Crystal & Space group & Functional & Result \\
\hline
BiLiO2 & Cc & HSE06 & calculated least direct gap 1.88 eV \\
Re3Te4Cl & P-1 & HSE06 & calculated least direct gap 1.27 eV \\
RbBiMgNiO6 & P312 & HSE06 & calculated least direct gap 3.44 eV \\
BeP2O6 & C2/c & HSE06 & calculated least direct gap 7.87 eV \\
Ba2LuNbO6 & Fm-3m & HSE06 & calculated least direct gap 4.59 eV; density 7.22 g/cm³ \\
Pd2NaK3Te4 & Pmm2 & HSE06 & calculated least direct gap 1.69 eV \\
SrB6O10 & P1 & r2SCAN & calculated least direct gap 7.35 eV \\
Cs2SrI2Cl2 & I4/mmm & HSE06 & calculated least direct gap 5.26 eV \\
FeCuK2I6 & P21/c & r2SCAN+rVV10 & calculated least direct gap 0.26 eV \\
MnBaLiO4 & P63 & PBE & calculated least direct gap 1.53 eV \\
HfLi2I6 & R-3 & r2SCAN+rVV10 & calculated least direct gap 2.43 eV \\
CaTa2O6 & P-31m & r2SCAN & calculated least direct gap 4.76 eV \\